r²SCAN predicts that Mo3IrRuAl3 in P3m1, trigonal has a volume of 15.6 Å³/atom.

PBEsol+D3 gives CaCu2S2 in P-3m1, trigonal a volume of 16.1 Å³/atom.

PET-MAD-S 1.6 (machine-learned potential) gives ordered ZnSe0.25S0.5Te0.25 in Cm, monoclinic a volume of 22.5 Å³/atom.

r²SCAN predicts that Rb2H2SSe in Pm, monoclinic has a volume of 28.1 Å³/atom.